monoclinic CaCl2SSr [P2/m] | r2SCAN+rVV10 | formation energy -2.69 eV/atom
Nb2FeNi9 [P4/mmm] | r2SCAN | formation energy -0.15 eV/atom
rhombohedral Ge11PbSi2 [R3m] | PBEsol | formation energy 0.08 eV/atom
HfPdAg [I4mm] | MACE-MPA-0 (machine-learned potential) | formation energy -0.48 eV/atom
tetragonal Al4As3InN2 [I-4m2] | PBEsol | formation energy -0.42 eV/atom
CaY3Al8 [R3m] | rVV10 (remark: doubtful: it includes the strain energy of another functional's geometry) | formation energy -0.48 eV/atom
orthorhombic Mo4TaZr [Cmmm] | RPA@r2SCAN | formation energy -0.11 eV/atom
trigonal MoN2Ta3 [P-3m1], P-3m1 configuration, 12% heteroatomic pairs | PET-OMAD-S (machine-learned potential) | formation energy -0.80 eV/atom